Simulation summary

At the PBEsol level, the Rh_Sn⁰ defect in CrRh2Sn (I4/mmm) (32-site supercell) (remark: doubtful: the average over energy may be far from the value at the Fermi level itself, and can even change the other way) shows a near-Fermi-level density of states (DOS, window half-width ≈ 0.4 eV) of 0.707 states/eV per atom. At the optPBE-vdW level, the Cr_Al defect in fluorite-type PtAl2 (1 out of 16) shows a near-Fermi-level density of states (DOS, window half-width ≈ 0.4 eV) of 0.413 states/eV per atom, a spin polarization near EF of -0.71 %, a M_tot per cell of 3.454 Bohr magnetons and a highest spin moment of any atom of 3.139 Bohr magnetons. At the PBEsol level, the V_Nb⁰ defect in Nb2W3Mo2 (R-3m) (28-site supercell) shows a near-Fermi-level density of states (DOS, window half-width ≈ 0.4 eV) of 0.578 states/eV per atom. According to GAM, Hg substituting for Zn (next to 2 Ge and 1 Zn) in La2Zn3Ge (Pmm2) (1 in 12) has a near-Fermi-level density of states (DOS, window half-width ≈ 0.4 eV) of 0.929 states/eV per atom. At the r2SCAN level, a neutral C interstitial in Zr4CO (P2/m) (24-atom cell) shows a near-Fermi-level density of states (DOS, window half-width ≈ 0.4 eV) of 0.550 states/eV per atom. According to r2SCAN, the Cu_Al defect in NiAl2O4 (I4_1/amd) (1 out of 8) has a near-Fermi-level density of states (DOS, window half-width ≈ 0.4 eV) of 0.202 states/eV per atom, a spin polarization near EF of -39.32 %, a M_tot per cell of 8.372 Bohr magnetons and a highest spin moment of any atom of 1.746 Bohr magnetons. According to r2SCAN, Fe substituting for Al (next to 1 C and 3 N) in Al8C3N4 (R-3m) (1 in 24) has a near-Fermi-level density of states (DOS, window half-width ≈ 0.4 eV) of 0.080 states/eV per atom, a spin polarization near EF of 13.56 %, a M_tot per cell of 4.878 Bohr magnetons and a highest spin moment of any atom of 3.635 Bohr magnetons. According to N12, Sc4AuGa3 (Pmm2) has a near-Fermi-level density of states (DOS, window half-width ≈ 0.4 eV) of 0.881 states/eV per atom. According to LDA, AgGaAl5 (P4/mmm) has a near-Fermi-level density of states (DOS, window half-width ≈ 0.4 eV) of 0.379 states/eV per atom. At the HISS level, BaCa2LaCu (P4/mmm) shows a near-Fermi-level density of states (DOS, window half-width ≈ 0.4 eV) of 0.857 states/eV per atom. According to TM, a neutral Pt vacancy in Hf2V3Pt (R-3m) (24-atom cell) (remark: doubtful: the cell isn't fully relaxed) has a near-Fermi-level density of states (DOS, window half-width ≈ 0.4 eV) of 1.064 states/eV per atom. At the GAM level, the Ni_Cu defect (site 2 of 2) in Cu3Sn (I4/mmm) (1 out of 24) shows a near-Fermi-level density of states (DOS, window half-width ≈ 0.4 eV) of 0.255 states/eV per atom. At the rSCAN level, SrHg3 (P63/mmc) shows a near-Fermi-level density of states (DOS, window half-width ≈ 0.4 eV) of 0.475 states/eV per atom. According to HSE06, the V_Se⁰ defect in K2Sc2Bi2Se (I4/mmm) (35-site supercell) has a near-Fermi-level density of states (DOS, window half-width ≈ 0.4 eV) of 0.200 states/eV per atom. At the TM level, Zr substituting for Co in C15 NbCo2 (Fd-3m) (25% Zr) shows a near-Fermi-level density of states (DOS, window half-width ≈ 0.4 eV) of 1.222 states/eV per atom. According to r2SCAN, the V_Au⁰ defect in NiAuZn6 (P4/mmm) (32-site supercell) has a near-Fermi-level density of states (DOS, window half-width ≈ 0.4 eV) of 0.283 states/eV per atom. At the PBEsol level, Ti2W5 (R-3m) shows a near-Fermi-level density of states (DOS, window half-width ≈ 0.4 eV) of 0.824 states/eV per atom, an isotropic shear modulus μ (Hill approximation) of 93.14 GPa, an E_VRH of 248.9 GPa, an elastic tensor component C11 of 371.3 GPa, an elastic tensor component C12 of 197.5 GPa and an elastic tensor component C13 of 185.3 GPa. At the r2SCAN+D3(BJ)-ATM level, a neutral As interstitial in Y8As4PSe3 (R-3m) (32-atom cell) shows a near-Fermi-level density of states (DOS, window half-width ≈ 0.4 eV) of 0.253 states/eV per atom. At the PBEsol level, the C_i⁰ defect in Zr4SiC2 (P2_1/m) (28-site supercell) shows a near-Fermi-level density of states (DOS, window half-width ≈ 0.4 eV) of 0.445 states/eV per atom. At the MS-B86bl level, the Ag_Ir defect in Y4IrIn (F-43m) (1 out of 4) shows a near-Fermi-level density of states (DOS, window half-width ≈ 0.4 eV) of 0.872 states/eV per atom. At the r2SCAN level, the Pb_V defect in A15 V3Pt (Pm-3n) (1 out of 24) shows a near-Fermi-level density of states (DOS, window half-width ≈ 0.4 eV) of 1.054 states/eV per atom. At the HSE06 level, Pt5Se3S (P1) shows a near-Fermi-level density of states (DOS, window half-width ≈ 0.4 eV) of 0.243 states/eV per atom. At the PBEsol level, the Mo_Nb⁰ defect (site 3 of 3) in Nb3Mo4 (R3m) (28-site supercell) shows a near-Fermi-level density of states (DOS, window half-width ≈ 0.4 eV) of 0.544 states/eV per atom. At the optPBE-vdW level, Hf4PdCu (Cmmm) shows a near-Fermi-level density of states (DOS, window half-width ≈ 0.4 eV) of 0.621 states/eV per atom. According to r2SCAN+SOC, the K_Ba defect (site 2 of 2) in Ba3ScZr2O9 (P-3m1) (1 out of 6) has a near-Fermi-level density of states (DOS, window half-width ≈ 0.4 eV) of 0.675 states/eV per atom. At the HSE06 level, Pd9CuZn2 (P4/mmm) shows a near-Fermi-level density of states (DOS, window half-width ≈ 0.4 eV) of 0.635 states/eV per atom. According to r2SCAN+rVV10, Fe7Co (P-6m2) (remark: doubtful: the cells may be in different spin or electronic states, so their differences needn't come from the stated change) has a near-Fermi-level density of states (DOS, window half-width ≈ 0.4 eV) of 1.311 states/eV per atom. According to MS2, the Va_N⁰ defect (next to 5 Ti and 1 V) in ZrTi6VN4 (Amm2) (24-site supercell) has a near-Fermi-level density of states (DOS, window half-width ≈ 0.4 eV) of 0.631 states/eV per atom. According to r2SCAN, the V_Al⁰ defect in Hf4AlC2Se (P-6m2) (32-site supercell) has a near-Fermi-level density of states (DOS, window half-width ≈ 0.4 eV) of 0.294 states/eV per atom. At the vdW-DF3-opt2 level, the V_Bi⁰ defect (site 1 of 2) in Pd3Bi (Pmma) (32-site supercell) shows a near-Fermi-level density of states (DOS, window half-width ≈ 0.4 eV) of 0.649 states/eV per atom. According to PBEsol, the V_W⁰ defect (next to 8 Ti and 6 W) in TiW (Pmmn) (32-site supercell) has a near-Fermi-level density of states (DOS, window half-width ≈ 0.4 eV) of 1.337 states/eV per atom. At the HSE06 level, the V_O⁰ defect in La6Al2O (Fm-3m) (36-site supercell) shows a near-Fermi-level density of states (DOS, window half-width ≈ 0.4 eV) of 0.761 states/eV per atom.